Simulation summary

hydrolytic Si–N scission by the acid H3O⁺(aq) in a Si(NHSiH3)(OH)2-NHSiH3 cluster representing silicon nitride, 3 extra explicit H2O, [etchant] = 1 M, associative pathway by PBE0-D3(BJ)/SMD//B3LYP-D4 (remark: this method missed its lab check) -> G(reactant complex) − G(separated reactants) at 25 °C 16.9 kJ/mol, relative Gibbs energy of TS1 (Si-O formation, 25 °C, separated reactants taken as zero) 45.2 kJ/mol, G(first intermediate, adduct) − G(separated reactants) at 25 °C 31.9 kJ/mol, ΔG(IM2) relative to isolated reactants (adduct, T = 25 °C) 42.7 kJ/mol, Gibbs free energy change for forming the third intermediate (adduct) from the isolated reactants at 25 °C -0.9 kJ/mol, product-complex free energy at 25 °C, referenced to the free reactants -29.4 kJ/mol
OH⁻-mediated Ge–Si bond scission in the SiGe model cluster Ge(GeH3)(SiH3)(OH)-SiH3 in water, 3 extra explicit H2O, [etchant] = 1 M, associative pathway by r²SCAN-D4/SMD//B3LYP-D4 (remark: this method missed its lab check) -> G(reactant complex) − G(separated reactants) at 25 °C 3.8 kJ/mol, free energy of TS1 (Ge–O formation with H transfer) relative to the isolated reactants at 25 °C 27.9 kJ/mol, G(first intermediate, adduct) − G(separated reactants) at 25 °C 29.6 kJ/mol, second-intermediate free energy referenced to the free reactants (bond broken, entering group bonded to the centre, 25 °C) 77.4 kJ/mol, Gibbs free energy of TS3 (H transfer) relative to the separated reactants at 25 °C 75.6 kJ/mol, product-complex free energy at 25 °C, referenced to the free reactants 1.9 kJ/mol
reaction of Hf(OH)3–OHf(OH)3 (model compound for HfO2) with HF and the H3O⁺ ion that cleaves the Hf–O linkage in water, extra explicit H2O: 3, etchant: 1 mol/L, preassociated, pathway: metal binds incoming ligand first by PBE0-D3(BJ)/SMD//B3LYP-D4 (remark: this method missed its lab check; includes the metal's uptake of water; the metal may hold too few waters; forms with a further bridge, which can be much lower, were left out) -> G(reactant complex) − G(separated reactants) at 25 °C -132.7 kJ/mol, relative Gibbs energy of TS1 (Hf-F formation, 25 °C, separated reactants taken as zero) -83.8 kJ/mol, G_rel of the intermediate after coordination of a new non-water ligand to the metal and before bond cleavage (25 °C, reference: separated reactants) -168.0 kJ/mol, G_rel(TS2) at 25 °C (Hf–O bond rupture, isolated reactants = 0) -107.3 kJ/mol, product-complex free energy at 25 °C, referenced to the free reactants -149.8 kJ/mol
aqueous cleavage of the In-O bond of [In(OH)3-OSi(OH)3]⁻ (a cluster model of a silicate of In) by F⁻, with 3 extra explicit water molecules and 1 M etchant, route where the new group first attaches to the metal by r²SCAN-D4/SMD//B3LYP-D4 (remark: this method missed its lab check; continuum solvation is poor at so high a charge; includes the metal's uptake of water; the metal may hold too few waters; forms with a further bridge, which can be much lower, were left out) -> G(reactant complex) − G(separated reactants) at 25 °C 0.2 kJ/mol, relative Gibbs energy of TS1 (In-F formation, 25 °C, separated reactants taken as zero) 16.1 kJ/mol, Gibbs free energy of the first intermediate (bond intact, new non-water ligand on the metal) relative to the separated reactants at 25 °C -6.1 kJ/mol, free energy at 25 °C of the second activated complex (2 hydrogen transfers) relative to the sum of the individual reactant free energies 15.3 kJ/mol, ΔG(IM2) relative to isolated reactants (bond unbroken, new metal-bound group other than H₂O, T = 25 °C) 15.3 kJ/mol, ΔG(TS3, In–O cleavage) vs. separated reactants at 25 °C 20.5 kJ/mol